- perovskite KTaO3 with 2 K replaced by Na in a supercell of 8 formula units, SG P4/mmm, 1 SQS cell, unstressed: DFT (PBEsol) (remark: not checked against measurements) lowest optical phonon frequency at q = 0 (40-atom cell, no non-analytic correction) 53 cm-1, max. optical phonon freq. at Γ (40-atom cell, no NAC) 934 cm-1
- (0001)-oriented wurtzite-type Al0.67Sc0.33N between Ru(0001) electrodes at zero bias, 8 cation planes thick, ordered alloy with zigzag chains of the rarer cation, hcp Ru strained to fit the film, abrupt single-domain model, with 1 N added for each outermost cation at its top interface, polarized away from the top interface: TASK on r²SCAN+rVV10 geometries (remark: not checked against measurements) ΔΦBn (top interface, vs. stoichiometric interface) 1.19 eV
- hydroxyl-terminated wurtzite ZnO(0001) with bridging OH at a surface density of 5.6 nm⁻², surface Zn atom (bonded to 3 O, and to N of the adsorbate; 1.4 Å below the adsorbate-free surface's top heavy atom; one of 2 alike) beside intact adsorbed N2H4, θ = 0.92 nm⁻²: HSE06 ΔSCF on r²SCAN+rVV10 geometries (remark: the slab has an unscreened polarization field; the slab's own field lowers the top's lines by roughly 0.2 eV against the substrate's; its calibration, in a metal, may not carry over; a bond of the surface opens) EB(Zn 2p3/2) (adsorbate-free surface E_vac = 0, calibrated to one experimental line) 1024.52 eV
- ScAl3 (space group Pm-3m, #221), self-supporting film (orientation (111), thickness 0.71 nm), at 300 K, for charge transport in the [1-21] direction in a slab of 3 atomic planes: RPBE on rescaled r²SCAN geometries (remark: not checked against measurements; very sensitive to the Fermi level) ballistic conductance per unit width 2.73 G₀/nm, conductance per unit cross-section in the ballistic limit 0.295 ×10¹⁵ S/m², ballistic conductance per unit area relative to bulk 0.531, electrical conductivity normalized to the bulk value for the same constant relaxation time 0.199
- amorphous ternary oxide containing indium and gallium in a mole ratio of 1 to 1, O atom (neighbours Ga at 1.87 Å (which has 4 O), Ga at 1.99 Å (5 O), In at 2.06 Å (4 O); 3.91 Å from the defect) at an O vacancy (charge 0; the missing O was bonded to 3 Ga; nearest metals Ga at 1.4 Å, Ga at 1.9 Å, Ga at 2.3 Å, In at 3.4 Å and Ga at 3.7 Å): r²SCAN with a full core hole (remark: such values missed their lab check; a learned potential made the glass) oxygen K-edge absorption threshold shift ΔE relative to the same atom in the absence of the defect -0.38 eV, E_centroid(with defect) − E_centroid(without defect) for the same atom's O K-edge absorption 0.30 eV
- amorphous ternary oxide containing indium and zinc in a mole ratio of 2 to 1, Zn atom (bonded to 4 O at 1.97 to 2.04 Å), defect-free, melt-quenched sample 8: r²SCAN with semicore states (remark: such values missed their lab check; a learned potential made the glass) ⁶⁷Zn quadrupolar coupling constant C_Q 31.6 MHz
- breaking of the silicon-silicon bond in Si(SiH3)(OH)2-SiH3 (a molecular model of silicon) by HF under aqueous conditions, 2 additional explicit H₂O, etchant at 1 mol L⁻¹, associative reaction path: r²SCAN-D4/SMD//B3LYP-D4 (remark: this method missed its lab check) free energy of the pre-reaction complex with respect to the isolated reactants at 25 °C 12.5 kJ mol⁻¹, free energy of TS1 with respect to the isolated reactants at 25 °C (Si–F formation with 2 H transfers) 48.4 kJ mol⁻¹, Gibbs free energy of the intermediate (adduct) relative to the separated reactants at 25 °C 45.1 kJ mol⁻¹, relative Gibbs energy of TS2 at 25 °C (Si-Si bond cleavage and 2 H transfers, separated reactants = 0) 73.2 kJ mol⁻¹, relative Gibbs energy of the post-reaction complex (25 °C, separated reactants as zero) -112.1 kJ mol⁻¹
- the reaction Si(CH3)3(N(C(CH3)(NCH3))(CH3))* → Si(CH3)2(N(C(CH3)(NCH3))(CH3))* + CH3* on Ni(111): r²SCAN+rVV10//rev-vdW-DF2 (remark: the same calculation in rev-vdW-DF2 missed its lab check) barrier height from the adsorbed reactant to the transition state 0.88 eV, energy of the activated complex relative to the reactant in the gas phase -0.99 eV
- the aqueous cleavage of the Si-Si bond of Si(SiH3)F2-SiH3 (a cluster model of silicon) by HF2⁻, 1 further explicit water, etchant at 1 mol/L, an alternative to the lowest path found, associative path: r²SCAN-D4/SMD//B3LYP-D4 (remark: this method missed its lab check; rough, as a constrained structure stands in for a saddle; with so few waters the barrier may be far off) Gibbs energy of activation at 25 °C taken as the largest increase from the reactants or any preceding minimum 49.9 kJ mol⁻¹
- hexagonal GaN, S–vacancy complex (S_N–V_N), charge +1, spin 1/2, about C1 symmetry, nucleus: Ga with 3 N at 1.95 to 1.96 Å and 1 Ga at 2.62 Å, 3.27 Å from the atom with the most spin: HSE06 hybrid DFT (remark: the isotropic part lacks core polarization) gallium-69 hyperfine parameter along the principal axis of weakest coupling 369 MHz, middle principal value of A(⁶⁹Ga) by magnitude 369 MHz, largest-magnitude principal value of the ⁶⁹Ga hyperfine tensor 452 MHz
- gaseous W(CO)5(SMe2), name: pentacarbonyl(dimethyl sulfide)tungsten: ωB97X-D3(BJ) ∠(C–W–S)_max 179 deg
- AlRh (space group Pm-3m, #221), vacancy-mediated vanadium diffusion, substituting for Al, as a complex with a vacant Al site: RPBE on r²SCAN geometries (remark: not checked against measurements; activation energies built on it missed their lab check) 3D migration barrier 2.56 eV, energy of the highest solute–vacancy exchange transition state above the lowest-energy solute–vacancy pair 2.56 eV